Al-site Mg at the symmetric tilt grain boundary with (101) boundary plane and [010] tilt axis in θ-CuAl2 (substituting on the most compressed Al site, one solute atom per 0.92 nm²) was studied in r2SCAN (remark: not checked against measurements; a lower structure of the clean boundary exists), where its impurity segregation energy with respect to a substitutional lattice site in bulk CuAl2 (negative if bound) equals 0.24 eV.